| formula | space group | system | theory | remark | surface energy [J/m2] |
|---|---|---|---|---|---|
| PtIn | C2/m | (20-1) surface | r²SCAN | - | 1.24 |
| Na4MgSi2Se6 | C2 | (001) surface | r²SCAN | - | 0.42 |
| Sc3Ni8Ag | #160 | (10-11) facet | r²SCAN | - | 2.04 |
| Mn4Co3 | #148 | (11-20) facet | r²SCAN | - | 2.49 |
| C15 HfW2 | #227 | (211) facet | r²SCAN | - | 3.36 |
| Li3V2Sb4 | P63/mmc | (10-10) surface | r²SCAN | - | 0.80 |
| Zr3Ti2Si3 | P63/mcm | (10-10) surface | r²SCAN | - | 2.19 |
| Sr5Sb2O2 | #46 | (310) facet | r²SCAN | - | 0.70 |
| CaP2 | #33 | (110) facet | r²SCAN | perhaps lowered by a distortion | 0.39 |
| tristrontium silicate | #140 | (101) facet | r²SCAN | - | 1.04 |
| Sm3Co2Ge4 | #12 | (20-1) facet | r²SCAN | - | 1.13 |
| Si2BP | #122 | (110) facet | r²SCAN | - | 1.90 |
| Cr5Ga | #164 | (10-12) facet | r²SCAN | - | 2.22 |
| Sr4Al6O12S | #217 | (211) facet | r²SCAN | - | 1.36 |
| CsYMnSe3 | #63 | (130) facet | r²SCAN | - | 0.36 |
| ordered Ge0.125Si0.875 | #215 | (100) facet | r²SCAN | - | 1.57 |
| ScGeSe3 | #36 | (010) facet | r2SCAN+rVV10 | - | 0.14 |
| KMgPO4·H2O | #31 | (110) facet | r2SCAN+rVV10 | - | 0.65 |
| SiI2Br | C2/m | (133) surface | r2SCAN+rVV10 | - | 0.12 |
| Fe2Co3 | #139 | (001) facet | r²SCAN | - | 2.82 |
| (HI)(I2) | #2 | (01-1) facet | r2SCAN+rVV10 | - | 0.15 |
| HfTi2MnCo8 | #160 | (01-18) facet | r²SCAN | - | 2.58 |
| V8MoTc2 | #12 | (40-1) facet | r²SCAN | - | 3.21 |
| Mn2Fe3Cr(PO4)6 | #1 | (-111) facet | r²SCAN | - | 0.39 |
| V2SiO5 | #141 | (001) facet | r²SCAN | - | 1.38 |
| LiMgAs | #216 | (211) facet | r²SCAN | perhaps lowered by a distortion | 0.08 |
| La2GdO3 | Immm | (001) surface | r²SCAN | - | 0.80 |
| Mg2Ni2H5 | #123 | (110) facet, spin polarisation off | GGA-PBEsol | - | 0.91 |
| D023 MnPd3 | I4/mmm | (116) surface | r²SCAN | - | 1.66 |
| L12 TiCo3 | Pm-3m | (100) surface | r²SCAN | - | 2.45 |
| Mg3Rh3Ge | R-3m | (10-11) surface | r²SCAN | - | 1.43 |
| LaCo9Si4 | #140 | (101) facet | r²SCAN | - | 2.18 |